Computed values

| Formula | Method | Remark | Result |
|---|---|---|---|
| Pm-3m NbRh3(111) on R-3c Al2O3(0001) | r2SCAN+rVV10 | - | minimum interfacial distance 2.39 Å; interface dipole potential step ΔV 1.56 eV |
| Pb (111) on top of ZrSiO4 (100) | r2SCAN+rVV10 with HSE06 band edges | - | Schottky barrier to the conduction band 1.70 eV |
| Ba2OTe (001)/Cu2ZnSiTe4 (110) | r2SCAN+rVV10 with HSE06 band edges | - | valence-band offset (Ba2OTe minus Cu2ZnSiTe4) -0.51 eV; conduction-band offset (Ba2OTe minus Cu2ZnSiTe4) 1.03 eV |
| I4/mmm Sr2ZnN2(001) on F-43m CdSe(100) | r2SCAN+rVV10 with HSE06 band edges | - | valence-band offset (Sr2ZnN2 minus CdSe) 1.09 eV; conduction-band offset (Sr2ZnN2 minus CdSe) 1.32 eV |
| a-HfO2 with a crystalline Mo3Ir overlayer, with 4.5 interfacial O atoms per nm² | r²SCAN | a learned potential made the glass | vacuum WF of the gate electrode with the dielectric removed 5.197 eV; unrelaxed interfacial separation energy per unit area 2.530 J m⁻² |
| Zn (0001) on top of Ta-terminated TaB2 (0001) | r2SCAN+rVV10 | - | interfacial cleavage energy 3.41 J m⁻²; W_ad (capped at 2γ_metal) 1.15 J m⁻²; equilibrium wetting angle θ_eq 0 °; interfacial separation 2.04 Å |
| Sn (110)/HfS2 (0001) interface | r2SCAN+rVV10 | - | minimum interfacial distance 3.00 Å; interface dipole potential step ΔV -0.68 eV |
| Fd-3m YNi2(110) on F-43m AlAs(110) | r2SCAN+rVV10 | this method failed a lab check: work of separation | work of separation (WoS) 2.46 J m⁻² |